Compound & Symmetry & Case & Functional & Remark & Result \\
\hline
Mg2Zn3Al2 & C2/m & (100) surface, 9.1 Å film & optB88-vdW & - & DOS near E$_{F}$ (about ±0.2 eV) 0.298 states/eV per atom \\
AsCa$_{2}$Cu$_{8}$Sb$_{3}$ & Amm2 & - & DFT (r2SCAN) & - & theoretical density 6.968 g/cm3; ⟨d$_{NN}$⟩ 2.611 Å; lattice parameter along the a axis 4.065 Å; unit cell dimension b 11.14 Å; lattice constant c 10.83 Å; average bond length from Sb to its 6 closest atoms 2.644 Å \\
Ca2PtRhSi2 & P21/m & - & TPSS & - & DOS near E$_{F}$ (about ±0.4 eV) 0.549 states/eV per atom \\
ScCoZn & P31m & Ir substituting for Co (next to 6 Sc and 3 Zn), 1 in 9 & DFT (LDA) & doubtful: it includes the strain energy of another functional's geometry & substitution energy -1.00 eV \\